DFT results

C12H14N4O5 (P-1)
functional: r2SCAN+SOC
r2SCAN band gap with spin-orbit coupling: 2.01 eV

stannic pyrophosphate (P21/c)
functional: r2SCAN meta-GGA
V_zz at the Sn nucleus: -0.57 ×10²¹ V/m²
asymmetry parameter η of the Sn EFG tensor: 0.41